1. Zr4AsN2S (P-6m2), (11-20) surface, 6.8 Å film: r²SCAN mean nearest-neighbour (NN) spacing 2.305 angstrom, separation of the film's two opposite outermost atomic planes 5.817 angstrom, minimum atomic pair distance r_min 2.157 angstrom
2. Hf1 In2, slab model of the (010) surface, about 14 Å thick, with Sn for the outermost In: PBEsol mean nearest-neighbour (NN) spacing 3.002 angstrom, distance between the outermost atomic planes 11.88 angstrom, substituent–host nearest-neighbor distance in the film 3.128 angstrom
3. Ge1 Sc3 Te2 (001) surface (Fddd), 12.0 Å film: r²SCAN mean nearest-neighbour (NN) spacing 2.767 angstrom, separation of the film's two opposite outermost atomic planes 10.43 angstrom, minimum atomic pair distance r_min 2.686 angstrom
4. Fe5 Si1 (10-10) surface (P-3m1), 10.2 Å film: PBEsol mean nearest-neighbour (NN) spacing 2.344 angstrom, separation of the film's two opposite outermost atomic planes 8.933 angstrom, minimum atomic pair distance r_min 2.277 angstrom
5. Ca2PtAs2, (001) film, about 10 Å thick (on the ordered crystal's own axes), with Sb for the outermost As: PBEsol mean nearest-neighbour (NN) spacing 2.745 angstrom, distance between the outermost atomic planes 8.501 angstrom, substituent–host nearest-neighbor distance in the film 2.666 angstrom
6. Al1 Mn1 Pt2, slab model of the (110) surface, about 12 Å thick, with Ga for the outermost Al: PBEsol mean nearest-neighbour (NN) spacing 2.597 angstrom, distance between the outermost atomic planes 10.84 angstrom, substituent–host nearest-neighbor distance in the film 2.580 angstrom
7. Mg7 Sn1 (100) surface (I4/mmm), 8.9 Å film: r²SCAN mean nearest-neighbour (NN) spacing 3.090 angstrom, separation of the film's two opposite outermost atomic planes 6.958 angstrom, minimum atomic pair distance r_min 3.017 angstrom
8. SnGeSeTe (R3m), (010) surface, 8.3 Å film: PBEsol mean nearest-neighbour (NN) spacing 2.677 angstrom, separation of the film's two opposite outermost atomic planes 6.449 angstrom, minimum atomic pair distance r_min 2.579 angstrom
9. Pd3 Se2 (0001) surface (R32), 10.4 Å film: PBEsol mean nearest-neighbour (NN) spacing 2.481 angstrom, separation of the film's two opposite outermost atomic planes 8.749 angstrom, minimum atomic pair distance r_min 2.427 angstrom
10. Au4 Ge1 Zn1 (010) surface (Fddd), 4.5 Å film: PBEsol mean nearest-neighbour (NN) spacing 2.667 angstrom, separation of the film's two opposite outermost atomic planes 2.441 angstrom, minimum atomic pair distance r_min 2.639 angstrom
11. Co2 Si2 Y1 (100) surface (I4/mmm), 7.7 Å film: r²SCAN mean nearest-neighbour (NN) spacing 2.359 angstrom, separation of the film's two opposite outermost atomic planes 6.032 angstrom, minimum atomic pair distance r_min 2.192 angstrom
12. Al1 Sr1 (11-20) surface (R-3m), 11.2 Å film: r²SCAN mean nearest-neighbour (NN) spacing 2.979 angstrom, separation of the film's two opposite outermost atomic planes 9.099 angstrom, minimum atomic pair distance r_min 2.539 angstrom
13. Co3Cu5 (R-3m), (11-20) surface, 4.9 Å film: r²SCAN mean nearest-neighbour (NN) spacing 2.398 angstrom, separation of the film's two opposite outermost atomic planes 3.628 angstrom, minimum atomic pair distance r_min 2.362 angstrom
14. CoSb2O6 (P-31m), (10-10) surface, 9.0 Å film: r²SCAN (remark: not the ground state) mean nearest-neighbour (NN) spacing 1.963 angstrom, separation of the film's two opposite outermost atomic planes 8.221 angstrom, minimum atomic pair distance r_min 1.864 angstrom
15. Al2 Ni1 Rh1, slab model of the (110) surface, about 12 Å thick, with Ga for the outermost Al: PBEsol mean nearest-neighbour (NN) spacing 2.484 angstrom, distance between the outermost atomic planes 10.67 angstrom, substituent–host nearest-neighbor distance in the film 2.535 angstrom
16. Hf2 In1 Pt2 Sb1 (110) surface (I-42d), 4.5 Å film: r²SCAN mean nearest-neighbour (NN) spacing 2.625 angstrom, separation of the film's two opposite outermost atomic planes 2.828 angstrom, minimum atomic pair distance r_min 2.520 angstrom